DFT results

r2SCAN+rVV10 with HSE06 band edges gives the GaN(10-10) [P6<sub>3</sub>mc]/6H SiC(0001)A heterojunction, coincidence cell 2 (remark: this method missed its lab check) a valence offset (film less substrate) of -0.75 eV and a conduction offset (film less substrate) of -0.46 eV.
HSE06 predicts that the CuCl(110) [F-43m]/Ga<sub>2</sub>AsP(112) [P-4m2] [zincblende (110)] heterojunction, coincidence cell 2 (remark: not checked against measurements) has a valence offset (film less substrate) of -0.31 eV and a conduction offset (film less substrate) of 0.28 eV.
r2SCAN+rVV10 with dielectric-dependent hybrid r2SCAN band edges predicts that the ZnSnAs<sub>2</sub>(110) [I-42d]/AlGaAs<sub>2</sub>(100) [P-4m2] [zincblende (110)] heterojunction (remark: not checked against measurements) has a valence offset (film less substrate) of 0.44 eV and a conduction offset (film less substrate) of -0.79 eV.
r2SCAN+rVV10 gives the CuInS<sub>2</sub>(110) [I-42d]/CuAlSe<sub>2</sub>(110) [I-42d] heterojunction, coincidence cell 2 a valence offset (film less substrate) of -0.03 eV.